Calculated properties

At the r²SCAN shifted to the HSE06 gap level, BaRhRuO6 in P312 shows an ordinary-ray index of refraction at a wavelength of 589 nm of 1.52 and an index of refraction for c-polarized light (589 nm) of 1.91.
According to r²SCAN shifted to the HSE06 gap, Na2Li2RhO4 in C2/m has a refractive index at 589 nm for light polarized at 37° to b of 1.94, a refractive index for 589 nm light polarised at an angle of 29° to the a-axis of 1.95 and a refractive index at 589 nm for light polarized at 59° to b of 2.33.
At the r²SCAN shifted to the HSE06 gap level, CsAgSnF6 in P312 shows an ordinary-ray index of refraction at a wavelength of 589 nm of 1.43 and an index of refraction for c-polarized light (589 nm) of 1.42.
At the r²SCAN+rVV10 shifted to the HSE06 gap level, RbAgSe in P63/mmc shows an ordinary-ray index of refraction at a wavelength of 589 nm of 2.69 and an index of refraction for c-polarized light (589 nm) of 2.12.